Calculated properties

Ti5Si3 (P63/mcm), randomly placed Ti vacancies, 6.2 per 100 lattice sites, or 10% of the Ti sites, begun with parallel moments by r²SCAN on PBEsol geometries (remark: some moments ended antiparallel, which may not be the lowest order; this functional tends to overestimate metals' moments; relaxed without spin) → mean absolute local magnetic moment 0.03 Bohr magnetons, maximum magnitude of the on-site magnetic moment 0.47 Bohr magnetons
TiSi (No. 62), Ti randomly substituted for Si, 24% of Si sites or 12.0 defects per 100 total sites, initial magnetic moments parallel by r²SCAN on PBEsol geometries (remark: some moments ended antiparallel, which may not be the lowest order; the lattice partly rebuilt itself on relaxing; a cell changed shape, which a film might not allow; this functional tends to overestimate metals' moments; relaxed without spin) → mean absolute local magnetic moment 0.08 Bohr magnetons, maximum magnitude of the on-site magnetic moment 0.72 Bohr magnetons